Computed values

BaNbSbO6 (space group P312, trigonal) / HLE17 / electron band mass: 0.91 m₀
C6H12N2PdS4 (space group P-1) / r²SCAN+rVV10 (remark: doubtful) / electron band mass: 5.77 m₀
GaSe2 (space group P1, triclinic), uniaxial [100] strain of +0.8% / TASK / electron band mass: 0.30 m₀
Pb3Sn3Se2Te4 (space group C2/m) / r2SCAN (remark: doubtful: the gap is so narrow that the bands may be inverted) / electron band mass: 0.12 m₀
2H-copper gallium oxide (space group P6_3/mmc, hexagonal), uniaxial [0001] strain of -1% / PBEsol+D3(BJ) / electron band mass: 0.48 m₀
cotunnite hafnia (space group Pnma, orthorhombic) / r2SCAN / electron band mass: 0.90 m₀
SrCaF4 (space group P4/mmm, tetragonal) / PBEsol / electron band mass: 0.54 m₀
Mg3Zn3S2Se4 (space group P3m1, trigonal), at a pressure of 4 GPa / r2SCAN / electron band mass: 0.19 m₀
MgSnCl6 (space group R-3, rhombohedral) / GLLB-SC / electron band mass: 0.92 m₀
GeIBr2 (space group C2/m, monoclinic) / LDA / electron band mass: 0.89 m₀
C2N4O4S3 (space group C2/c, monoclinic) / r²SCAN+D3(BJ) / electron band mass: 3.05 m₀
Pb2CdSnTe4 (space group R-3m, rhombohedral) / BEEF-vdW / electron band mass: 0.14 m₀
Zn8SeTe7 (space group Pmm2, orthorhombic) / PBEsol / electron band mass: 0.09 m₀
Rb5RhSeO2 (space group P4/mmm, tetragonal) / r2SCAN / electron band mass: 0.78 m₀
NaSbV4O12 (space group P-1, triclinic), ε_biax = +3% in the (001) plane / r2SCAN / electron band mass: 3.03 m₀
CsKZn2As2 (space group P-3m1, trigonal) / HSE06 / electron band mass: 0.10 m₀